Calculated properties

cadmium mercury zinc sulfide CdHgZn2S4 (R3m, No. 160) / MACE-MPA-0 (machine-learned potential) / Voigt–Reuss–Hill shear modulus 21.54 GPa / Young's modulus (Voigt–Reuss–Hill average) 57.38 GPa / C11 88.89 GPa / C12 39.94 GPa / C13 36.37 GPa / C33 110.5 GPa
titanium gallium nitride Ti2GaN (R3m, No. 160) / SevenNet-l3i5 (machine-learned potential) / Voigt–Reuss–Hill shear modulus 62.34 GPa / Young's modulus (Voigt–Reuss–Hill average) 164.5 GPa / C11 232.1 GPa / C12 104.1 GPa / C13 104.4 GPa / C33 278.9 GPa